First-principles data

Formula	Space group	Theory	Calculated minimum direct band gap [eV]	Median optical transition energy [eV]
Sb2STe2	P2/m, #10	HSE06+D3	0.635	2.305